Simulation summary

tetragonal MoNi(110) slab [P4/mmm], 5.5 Å thick film
functional: PBEsol
surface energy: 3.0 J/m²

hcp iridium(0001) slab [P63/mmc], 20.0 Å thick film
functional: CHGNet 0.3.0 (machine-learned potential)
surface energy: 1.7 J/m²

monoclinic Co2GeSi(001) slab [P21], 9.1 Å thick film
functional: SevenNet-l3i5 (machine-learned potential)
surface energy: 1.6 J/m²

rock salt strontium oxide(110) slab, 9.1 Å thick film
functional: LDA
remark: doubtful: it includes the strain energy of another functional's geometry
surface energy: 1.4 J/m²

ThCr2Si2-type BaCu2S2(100) slab, 5.8 Å thick film
functional: rev-vdW-DF2
remark: doubtful: it includes the strain energy of another functional's geometry
surface energy: 0.9 J/m²

gallium antimonide(110) slab, 13.2 Å thick film
functional: PBE
surface energy: 0.5 J/m²

tetragonal SrCaTe2(110) slab [P4/mmm], 9.7 Å thick film
functional: LDA
remark: doubtful: it includes the strain energy of another functional's geometry
surface energy: 0.4 J/m²

HfGe2 [Cmcm], (001) surface, 5.6 Å film
functional: SevenNet-0 (machine-learned potential)
surface energy: 1.2 J/m²

rhombohedral TiCrC2(11-20) slab [R-3m], 8.8 Å thick film
functional: LDA
remark: doubtful: it includes the strain energy of another functional's geometry
surface energy: 3.4 J/m²

orthorhombic MnCoB4(110) slab [Pmm2], 7.1 Å thick film
functional: PET-OMat-S (machine-learned potential)
surface energy: 2.1 J/m²

monoclinic SnGeSiN4(010) slab [P21/m], 7.8 Å thick film
functional: PBE
remark: doubtful: it includes the strain energy of another functional's geometry
surface energy: 1.7 J/m²

zinc blende indium nitride(110) slab, 3.6 Å thick film
functional: WC
remark: doubtful: it includes the strain energy of another functional's geometry
surface energy: 1.1 J/m²

trigonal HfTaNbC3(11-20) slab [P3m1], 4.8 Å thick film
functional: r²SCAN
remark: doubtful: it includes the strain energy of another functional's geometry
surface energy: 3.7 J/m²

orthorhombic HfZrTi2O8(100) slab [Imm2], 10.1 Å thick film
functional: MACE-MPA-0 (machine-learned potential)
surface energy: 0.7 J/m²

hcp silver(10-10) slab, 4.9 Å thick film
functional: EAM (force field)
surface energy: 0.7 J/m²
experiment: Ag (Fm-3m): mean surface energy 1.14 J/m²

rhombohedral Pb2CGe(11-20) slab [R3m], 4.1 Å thick film
functional: PBEsol
remark: doubtful: it includes the strain energy of another functional's geometry
surface energy: 0.5 J/m²

cubic Li3Ag(110) slab [Fm-3m], 4.5 Å thick film
functional: PBEsol
surface energy: 0.6 J/m²

monoclinic Sc4InN5(100) slab [C2/m], 13.8 Å thick film
functional: MACE-MPA-0 (machine-learned potential)
surface energy: 2.8 J/m²

chalcopyrite AgGaS2 [I-42d], (110) surface, 4.0 Å film
functional: PET-OMat-S (machine-learned potential)
surface energy: 0.3 J/m²

rhombohedral lithium bismuthate(11-20) slab [R-3c], 10.9 Å thick film
functional: PET-MAD-S 1.6 (machine-learned potential)
surface energy: 1.2 J/m²

w-boron nitride(10-10) slab [P63mc], 8.9 Å thick film
functional: PBE
surface energy: 1.9 J/m²

corundum vanadium sesquioxide(0001) slab, 4.7 Å thick film
functional: PBEsol
surface energy: 1.9 J/m²

B20 cobalt monosilicide(001) slab [P213], 6.6 Å thick film
functional: PBE
remark: doubtful: it includes the strain energy of another functional's geometry
surface energy: 1.9 J/m²

orthorhombic MnFeCo2(010) slab [Imm2], 8.0 Å thick film
functional: MACE-MPA-0 (machine-learned potential)
surface energy: 2.2 J/m²